First-principles data

compound; case; functional; remark; result
Au3La on amorphous HfO2; -; r2SCAN with HSE06 band edges; "a learned potential made the glass; doubtful"; hole barrier 4.195 eV
F-43m ZnTe(100) on P-4m2 InGaAs2(001) [zincblende (100)], fit 4; -; r2SCAN+rVV10 with dielectric-dependent hybrid r2SCAN band edges; not checked against measurements; "valence offset (film less substrate) -0.05 eV; conduction offset (film less substrate) 1.66 eV"
monolayer ZrSe3 on NiTe2; -; r2SCAN+rVV10; -; "unrelaxed work of separation 0.310 J/m²; spacing 3.424 Å; work function of the contact 4.640 eV; change of vacuum level on adding the sheet 0.366 eV"
Be substituting for Ga at the InAs/GaSb(001) heterointerface; 1.33×10¹⁴ atoms/cm²; DFT (r2SCAN); -; "energy relative to the main interface site (in place of Ga, in the interior of GaSb) 0.04 eV; energy relative to the main interface site (in place of Ga, in the eighth atomic layer of GaSb) 0.04 eV; energy relative to the main interface site (in place of Ga, in the fourth atomic layer of GaSb) 0.03 eV; energy relative to the main interface site (in place of Ga, in the second atomic layer of GaSb) 0.00 eV"
interface between a-La2Sn2O7 and 4H-SiC; -; DFT (r2SCAN); a learned potential made the glass; "insulator density 6.248 g/cm³; insulator's optical permittivity 4.006"
interface between a-Al2Si2O7 and GaAs; -; r2SCAN with hybrid band edges, after melting in r2SCAN; this method failed its lab check; "electron barrier 3.251 eV; hole barrier 4.072 eV"
P3121 Te(10-10)/P-1 HfZrO4(110) [baddeleyite (110)] interface; -; r2SCAN+rVV10 with HSE06 band edges; -; "valence offset (film less substrate) 2.46 eV; conduction offset (film less substrate) -2.50 eV"
Fm-3m Ag(111) on I41/amd YPO4(110); -; r2SCAN+rVV10; this method failed a lab check: work of separation; work of separation 0.58 J/m²